Computed values

According to WC, IrRh$_{4}$Al$_{5}$ (P4/m, #83) has a density of states within about 0.2 eV of the Fermi energy of 0.294 states/eV per atom. According to LDA+SOC, ordered LuTe$_{0.5}$S$_{0.5}$ (R-3m, #166) has a density of states within about 0.2 eV of the Fermi energy of 0.368 states/eV per atom and a mean Fermi velocity ⟨v$_{F}$⟩ of 3.569 10⁵ m/s. At the r2SCAN meta-GGA level, Ba4As2BrI (R-3m) shows an atomic volume of 40.6 Å3/atom. According to r²SCAN+SOC, CuZnIn$_{2}$ (P6$_{3}$/mmc, #194) has an E$_{form}$ of 0.07 eV atom⁻¹. According to DFT-LDA, rhombohedral BFO (R3c, #161) has a magnetic moment per atom of 0.00 μB/atom. Experimentally, BiFeO3 (perovskite) has a saturation moment per atom of 0.01 μB (in a saturating field, 5 K, weak ferromagnetism of canted antiferromagnet, epitaxial film, SQUID magnetometry). At the WC level, ordered Mg$_{0.5}$Cd$_{0.5}$Se$_{0.5}$Te$_{0.5}$ (R3m, #160) (under an applied pressure of 3 GPa) shows an atomic volume of 28.3 Å3/atom. At the PET-OMat-S (machine-learned potential) level, NbSi$_{4}$C$_{5}$ (P3m1, #156) shows an E$_{form}$ of -0.09 eV atom⁻¹. At the PET-OMAD-S (machine-learned potential) level, NbMo (Pm-3m, #221) shows an atomic volume of 16.3 Å3/atom. According to DFT (PBEsol), PdNi$_{2}$Ga (P4/mmm, #123) ((110) plane strained biaxially by -0.8%) (remark: without LO-TO splitting) has a highest phonon wavenumber at q = 0 (without LO–TO splitting) of 273 1/cm. At the HSE06+D3(BJ) level, Hf$_{2}$TiSe$_{4}$Te$_{2}$ (P3m1, #156) shows an E$_{form}$ of -1.27 eV atom⁻¹. At the HSE06 hybrid DFT level, ordered ScAl$_{0.25}$In$_{0.75}$O$_{3}$ (P-1, #2) shows an average distance between In and its 6 nearest neighbours of 2.157 Å. According to r2SCAN meta-GGA, Ag2Sn3 (P-3m1) has a density of states within about 0.2 eV of the Fermi energy of 0.424 states/eV per atom. At the AM05 level, Zr$_{2}$CoGe (P2$_{1}$/m, #11) shows a density of states within about 0.2 eV of the Fermi energy of 0.978 states/eV per atom. According to DFT (PBEsol), SrCu$_{2}$O$_{3}$ (Pmmn, #59) ([001] axis strained uniaxially by -0.5%) (remark: without LO-TO splitting) has a highest phonon wavenumber at q = 0 (without LO–TO splitting) of 618 1/cm. At the EAM (force field) level, Mo$_{5}$W (Cmmm, #65) shows a maximum phonon frequency at Γ (simulation cell) of 268.8 1/cm. According to DFT (PBEsol), SrCuO$_{2}$ (Cmcm, #63) ((010) plane strained biaxially by -3%) has an energy relative to the unstrained structure of 13.56 meV per atom and a direction-averaged in-plane stress σ$_{ip}$ (positive for tension) of -5.327 GPa.